Computed values

Task: estimate the r2SCAN-D4//ωB97X-D3(BJ) result for the gas-phase reaction CoCp(CO) + Si(OOH)(OSiH3)3 → CoH(OOSi(OSiH3)3)Cp(CO) (second reactant: a molecular model of a hydroperoxide; surface modeled: silica) (remark: not checked against measurements).
Answer: activation enthalpy at 298 K relative to the separated reactants on the triplet surface 46.7 kJ/mol

Q: What does PBEsol ΔSCF on r2SCAN+rVV10 geometries give for a surface Hf atom (bonded to 6 O, and to Co of the adsorbate; 1.1 Å below the adsorbate-free surface's top heavy atom) beside intact adsorbed CoCp(CO)2 on pristine (-111) facet of m-HfO2 (θ = 0.76 nm⁻²) (remark: its lab check passed, but had no case like this; less sure, as electrons probably drifted into a level that the hole pulls down; less sure for a transition metal in a compound)?
A: The hafnium 4f7/2 core-electron binding energy shift (ΔCEBE) from the same level in the substrate is 0.01 eV.

Q: What does r2SCAN+rVV10 give for an isolated slab with 6 metal-atom layers built from bulk P42/nmc ZrO2 in the (101) orientation (hkl for a 3.6 × 3.6 × 5.2 Å cell, adsorbate-free, 2 Zr → Dy substitution + 1 O vacancy per 45 Å² cell, Dy in cation layer 1 from the surface) (remark: not checked against measurements; the k-mesh can miss a band edge; 4f levels left out)?
A: The ionization energy (IE) on the side nearer the dopant atoms is 6.58 eV, the IE (face away from the dopants) is 7.03 eV, the surface electron affinity on the side of the slab closer to the dopants is 2.43 eV, the electron affinity χ on the far side of the film is 2.89 eV and the calculated E_gap (counting any surface states) is 4.1 eV.

Q: What does transition-state theory on r2SCAN+rVV10 give for the reaction O-H* + ZnMe2 → O-ZnMe* + CH4 (first ligand exchange) on amorphous InGaZnO4 with 6.9 OH per nm² (1.16 nm² cell) (remark: this method missed its lab check on barriers; one patch of a glass that a learned potential made)?
A: The log10 of the pseudo-first-order rate constant (s⁻¹) for reaction of a free site with the gas at 1 Torr and 400 °C is 4.4, the log10(kf/s⁻¹) at 100 °C starting from the adsorbed pre-reaction complex is 5.7, the log10(kf/s⁻¹) at 200 °C starting from the adsorbed pre-reaction complex is 7.1, the log10(kf/s⁻¹) at 300 °C starting from the adsorbed pre-reaction complex is 8.1 and the log10(kf/s⁻¹) at 400 °C starting from the adsorbed pre-reaction complex is 8.8.